Computed values

1. clean Si(111)-2×2 with adatoms, band of the Si-Si stretch of SiH2 bonded to C and Si (mixed with the motion of the slab's own bonds; one mode per cell) at the reacting site after the step SiH3CH3(g) → SiH2CH3* + H* (at an adatom and the nearest rest atom (bare Si and bare Si)), 1.5 nm² cell: rev-vdW-DF2 (remark: the product may have lower forms) harmonic frequency 436 cm-1
2. alpha-cristobalite SiO₂ (101) surface carrying 4.9 × 10¹⁴ single silanols/cm², band of the Si-I stretch of I bonded to Si (mixed with the skeletal bend at SiH2 bonded to I and O; one mode per cell) at the reacting site before the step O-SiH2I* + H2O → O-SiH2(OH)* + HI (earlier: SiH2I2 binds at O-H and loses I as HI), 1.6 nm² cell: DFT (PBEsol) (remark: such values missed their lab check in r2SCAN+rVV10; less sure, as it couples to atoms that were held) harmonic frequency 348 cm-1